Computed values

[RPA@r2SCAN] Ni3Mg2Si Laves phase: ΔEf = -0.42 eV/atom
[HSE06] SrMgO4 (C2), +1.5% biaxial strain in the (100) plane, other dimensions held: theoretical direct band gap = 5.218 eV, harmonic average of the effective mass of holes over crystal directions = 1.894 m_0, median energy of optical excitations = 12.23 eV, energy relative to the unstrained structure = 3.498 meV atom⁻¹, mean in-plane stress σ∥ (positive = tensile) = 3.424 GPa
[SOGGA11-X] ordered Tl2Cd0.5Hg0.5SiSe4 (P-42m): theoretical Eg = 2.89 eV
[rev-vdW-DF2] SnGeBi4Te8 (Cm), +1.5% uniaxial strain along [010]: volume per atom = 33.6 Å³/atom
[r2SCAN] ScCsS2 (P6_3/mmc): me* = 0.58 m_0
[HSE06] RuAlTa (Pmma) (remark: without LO-TO splitting): ω_max(Γ) = 350 cm⁻¹
[PBEsol+U] anatase (titanium dioxide), +2% biaxial strain in the (001) plane, other dimensions held: theoretical direct band gap = 2.655 eV [observed: unstrained TiO2 (anatase, I41/amd): smallest direct gap = 3.5 eV]
[r2SCAN] Nb2TaTi3GeSi2 (Amm2): volume per atom = 16.0 Å³/atom